Calculated properties

We ran r2SCAN+rVV10 on Cl9PSe (space group Ima2, #46) and found that its average Bader volume of P is 5.9 Å³, its average Bader volume of Se is 14.1 Å³ and its average Bader volume of Cl is 29.3 Å³.

We ran r2SCAN+rVV10 on Au2PdTe4 (space group Imma, #74) and found that its average Bader volume of Pd is 17.9 Å³, its average Bader volume of Au is 25.9 Å³ and its average Bader volume of Te is 30.1 Å³.